Calculated properties

We ran LC-ωPBE-D3(BJ)/SMD//B3LYP-D4 on the aqueous cleavage of the Si-Ge bond of SiH2(GeH3)-GeH3 (a cluster model of SiGe) by F⁻ (1 further explicit water, etchant at 1 mol/L, associative path) (remark: this method missed its lab check; with so few waters the barrier may be far off; ωB97M-V's barriers for Ge and SiGe are far above those from measured etch rates) and found that its Gibbs free energy barrier at 25 °C (largest rise from the reactants or any preceding minimum) is 59.3 kJ/mol and its lg(k/s⁻¹) per bond from Eyring theory at 25 °C and c(etchant) = 1 mol/L is 2.4.
When the aqueous reaction between the OH⁻ anion and SiF3-CH2Si(OH)3 (a cluster analogue of SiC or SiCO) that breaks the Si–C linkage (3 additional explicit water molecules, 1 M etchant, associative pathway, not the lowest path found) is calculated with ωB97M-V/SMD//B3LYP-D4 (remark: this method missed its lab check), the Gibbs free energy barrier at 25 °C (largest rise from the reactants or any preceding minimum) is 142.2 kJ/mol.
When the cleavage of the Si–O bond by aqueous F⁻ in the Si(OH)F2-OSiH3 cluster model of SiO2 (4 additional explicit water molecules, 1 M etchant, associative pathway, not the lowest path found) is calculated with ωB97M-V/SMD//B3LYP-D4 (remark: this method missed its lab check; the vibrations don't confirm a saddle), the Gibbs free energy barrier at 25 °C (largest rise from the reactants or any preceding minimum) is 64.7 kJ/mol.
When the wet-etch step in which H3PO4 in water breaks the Al-P bond of the AlP cluster model AlCl2(H2O)-PH2 (3 additional explicit water molecules, 1 M etchant, alternative to the lowest pathway found, incoming group binds to the metal first) is calculated with LC-ωPBE-D3(BJ)/SMD//B3LYP-D4 (remark: this method missed its lab check; rough, as a constrained structure stands in for a saddle; the metal has fewer neighbors than in many solids, so may react far more easily than its film; the metal may hold too few waters; ωB97M-V's barriers on metals are below measured ones), the Gibbs free energy barrier at 25 °C (largest rise from the reactants or any preceding minimum) is 49.0 kJ/mol.
We ran PBE0-D3(BJ)/SMD//B3LYP-D4 on the aqueous cleavage of the Zr-O bond of Zr(OH)3-OZr(OH)3 (a cluster model of ZrO2) by F⁻ (4 further explicit waters, etchant at 1 mol/L, a path on which the metal first binds the new group) (remark: this method missed its lab check; the metal has fewer neighbors than in many solids, so may react far more easily than its film; the metal may hold too few waters; ωB97M-V's barriers on metals are below measured ones; forms with a further bridge, which can be much lower, were left out) and found that its Gibbs free energy barrier at 25 °C (largest rise from the reactants or any preceding minimum) is 51.1 kJ/mol and its lg(k/s⁻¹) per bond from Eyring theory at 25 °C and c(etchant) = 1 mol/L is 3.8.
We ran LC-ωPBE-D3(BJ)/SMD//B3LYP-D4 on the oxidative attack of HO2⁻ on the Si–Si bond of the Si(SiH3)(OH)2–SiH3 cluster model of Si in water (1 further explicit water, etchant at 1 mol/L, an alternative to the lowest path found, multistep oxidation) (remark: this method missed its lab check; with so few waters the barrier may be far off) and found that its Gibbs free energy barrier at 25 °C (largest rise from the reactants or any preceding minimum) is 38.7 kJ/mol.
When the Ga-O hydrolysis step in acidic wet etching of Ga2O3 (modeled by the Ga(OH)2(H2O)-OGa(OH)2(H2O) cluster) with aqueous H3O⁺ (hydrolytic pathway, 1 M etchant, 3 added explicit waters) is calculated with r²SCAN-D4/SMD//B3LYP-D4 (remark: this method missed its lab check; the metal has fewer neighbors than in many solids, so may react far more easily than its film; the metal may hold too few waters; ωB97M-V's barriers on metals are below measured ones; forms with a further bridge, which can be much lower, were left out), the Gibbs free energy barrier at 25 °C (largest rise from the reactants or any preceding minimum) is 34.3 kJ/mol and the lg(k/s⁻¹) per bond from Eyring theory at 25 °C and c(etchant) = 1 mol/L is 6.8.
We ran PBE0-D3(BJ)/SMD//B3LYP-D4 on Si–Si bond scission by aqueous HF2⁻ in Si(OH)3-Si(GeH3)3 (SiGe cluster model) (associative attack at 1 molar etchant, with 3 more water molecules included explicitly) (remark: this method missed its lab check) and found that its Gibbs free energy barrier at 25 °C (largest rise from the reactants or any preceding minimum) is 54.2 kJ/mol and its lg(k/s⁻¹) per bond from Eyring theory at 25 °C and c(etchant) = 1 mol/L is 3.3.
We ran r²SCAN-D4/SMD//B3LYP-D4 on the oxidation of the Si–Ge bond in SiGe (modeled as a Si(GeH3)2(OH)-GeH3 cluster) by H2O2 together with F⁻ in aqueous solution (3 extra waters included explicitly, relative to the preassociated etchant at 1 M, multistep oxidation path) (remark: this method missed its lab check; ωB97M-V's barriers for Ge and SiGe are far above those from measured etch rates) and found that its Gibbs free energy barrier at 25 °C (largest rise from the reactants or any preceding minimum) is 53.4 kJ/mol and its log10 of the per-bond transition state theory rate in s⁻¹ at 25 °C with 1 M preformed etchant complex is 3.4.
We ran ωB97M-V/SMD//B3LYP-D4 on oxidation in aqueous solution of the Si-Si bond in Si(OH)F-Si on an edge of a ten-silicon-atom cage capped with H, mimicking a (100) face, by CH3C(O)OOH together with HF (3 explicit H2O added, c(etchant) = 1 mol/L, etchant parts already associated, alternative path other than the lowest, multistep oxidation) (remark: this method missed its lab check) and found that its Gibbs free energy barrier at 25 °C (largest rise from the reactants or any preceding minimum) is 67.1 kJ/mol.
When the wet-etch step in which aqueous OH⁻ breaks the Zr-O bond of the ZrO2 cluster model Zr(OH)3-OZr(OH)3 (hydrolytic pathway, 1 M etchant, 6 added explicit waters) is calculated with ωB97M-V/C-PCM//B3LYP-D4 (remark: this method missed its lab check; the metal has fewer neighbors than in many solids, so may react far more easily than its film; the metal may hold too few waters; ωB97M-V's barriers on metals are below measured ones; forms with a further bridge, which can be much lower, were left out), the Gibbs free energy barrier at 25 °C (largest rise from the reactants or any preceding minimum) is 52.6 kJ/mol and the lg(k/s⁻¹) per bond from Eyring theory at 25 °C and c(etchant) = 1 mol/L is 3.6.
We ran r²SCAN-D4/SMD//B3LYP-D4 on the aqueous cleavage of the Ti-N bond of Ti(NH2)3-NHTi(NH2)3 (a cluster model of a nitrogen-rich nitride of Ti) by HO2⁻ (keeping its O-O bond) (3 additional explicit H₂O, etchant at 1 mol L⁻¹, path starting with binding of the new group at the metal center) (remark: this method missed its lab check; the metal has fewer neighbors than in many solids, so may react far more easily than its film; the metal may hold too few waters; ωB97M-V's barriers on metals are below measured ones; forms with a further bridge, which can be much lower, were left out) and found that its Gibbs free energy barrier at 25 °C (largest rise from the reactants or any preceding minimum) is 38.4 kJ/mol and its lg(k/s⁻¹) per bond from Eyring theory at 25 °C and c(etchant) = 1 mol/L is 6.1.